Calculated properties

TASK run on (10-10)-oriented SnAgSc surface [P63mc, No. 186], film thickness 7.9 Å finished: density of states within about 0.2 eV of the Fermi energy = 0.350 states/eV per atom
HSE06 run on (1 0 0)-oriented La3B2N4 surface [Immm, No. 71], film thickness 3.6 Å finished: density of states within about 0.2 eV of the Fermi energy = 0.381 states/eV per atom
r2SCAN run on MgYAu2Zn2 [P-3m1], (11-20) surface, 6.7 Å film finished: density of states within about 0.2 eV of the Fermi energy = 0.616 states/eV per atom
WC run on (0 0 1)-oriented HfGe surface [Fm-3m, No. 225], film thickness 16.1 Å finished: density of states within about 0.2 eV of the Fermi energy = 0.230 states/eV per atom
HSE06 run on (0 0 1)-oriented Ga2Ta3N surface [P4132, No. 213], film thickness 3.5 Å finished: density of states within about 0.2 eV of the Fermi energy = 0.430 states/eV per atom
PBEsol run on Mg4Rh3Cu [I4/mmm] finished: density of states within about 0.2 eV of the Fermi energy = 0.348 states/eV per atom, Hill shear modulus = 57.08 GPa, Young's modulus (Voigt–Reuss–Hill average) = 146.8 GPa, C11 = 206.3 GPa, C12 = 46.16 GPa, C13 = 90.51 GPa
LDA run on Pt2LaMg2 [I4/mmm, No. 139] finished: density of states within about 0.2 eV of the Fermi energy = 0.448 states/eV per atom
vdW-DF-cx run on (1 0 0)-oriented TiScN surface [Pnma, No. 62], film thickness 10.6 Å (remark: doubtful: the cells may differ in a second way, such as a distortion that only some of them made, so their differences needn't come from the stated change) finished: density of states within about 0.2 eV of the Fermi energy = 0.848 states/eV per atom
PBEsol run on Bi2Pd5Sr, (001) slab, thickness t ≈ 12 Å (ordered-cell indices), Sb substitution at the outermost Bi sites finished: density of states within about 0.2 eV of the Fermi energy = 0.750 states/eV per atom
PBEsol run on NbVFe2 [P4/mmm] finished: density of states within about 0.2 eV of the Fermi energy = 1.011 states/eV per atom, average electron speed at the Fermi level = 2.862 10⁵ m/s, spin polarisation in the vicinity of the Fermi level = -10.79 %, Hill shear modulus = 87.24 GPa, Young's modulus (Voigt–Reuss–Hill average) = 233.7 GPa, C11 = 406.7 GPa
rev-vdW-DF2 run on GaPtCoMn [F-43m, No. 216] finished: density of states within about 0.2 eV of the Fermi energy = 0.249 states/eV per atom, average electron speed at the Fermi level = 6.814 10⁵ m/s, spin polarisation in the vicinity of the Fermi level = 71.44 %, maximum local spin moment = 3.338 μB
rev-vdW-DF2 run on ZnAg2Sr [R3m, No. 160] finished: density of states within about 0.2 eV of the Fermi energy = 0.433 states/eV per atom, average electron speed at the Fermi level = 7.581 10⁵ m/s
HSE06 run on (0 1 0)-oriented GaCo5Mn6 surface [Cmmm, No. 65], film thickness 12.0 Å finished: density of states within about 0.2 eV of the Fermi energy = 0.264 states/eV per atom, spin polarisation in the vicinity of the Fermi level = -7.20 %, maximum local spin moment = 4.088 μB
PBEsol+SOC run on ZrTa2C [Cmmm], (100) surface, 4.8 Å film finished: density of states within about 0.2 eV of the Fermi energy = 1.162 states/eV per atom
PBEsol run on CuY2Se [Cmcm, No. 63] finished: density of states within about 0.2 eV of the Fermi energy = 0.619 states/eV per atom, Hill shear modulus = 33.52 GPa, Young's modulus (Voigt–Reuss–Hill average) = 88.16 GPa, ν_VRH = 0.315, aggregate compressional wave velocity V_P = 4.551 km s⁻¹, transverse acoustic velocity v_T in polycrystalline form = 2.365 km s⁻¹
PBEsol run on Ru3HfSc2 [P4/mmm, No. 123] finished: density of states within about 0.2 eV of the Fermi energy = 0.616 states/eV per atom, Hill shear modulus = 77.96 GPa, Young's modulus (Voigt–Reuss–Hill average) = 203.5 GPa, C11 = 321.2 GPa, C12 = 106.8 GPa, C13 = 101.6 GPa